According to r2SCAN+rVV10, the (010) Bi6In2Sr5 surface (Pbam) (outermost layer Sr, subsurface Bi) has a surface energy γ of 0.73 J/m2. At the r²SCAN level, the (110) marcasite-type ruthenium diantimonide surface (Pnnm) (outermost layer Sb, subsurface Sb and 2 Ru) shows a surface energy γ of 1.28 J/m2. According to r2SCAN+rVV10, the (001) surface of MgHg2CdSe4 (I-42m) (ending in half a plane of Hg over 2 Se) has a surface energy γ of 0.28 J/m2. According to r²SCAN, the (010) surface of Zr3NiO (Cmcm) (ending in half a plane of O over Zr) has a surface energy γ of 1.55 J/m2.